Computed values

[r²SCAN+rVV10] amorphous SiO2 bearing 4.1 Si-CH3 per nm², with adsorbed NH2, coverage 0.69 per nm², intact (remark: not checked against measurements; one small patch, and a learned potential made the glass): adsorption energy, defined as E(adsorbate/surface) − E(surface) − E(free adsorbate) = -0.36 eV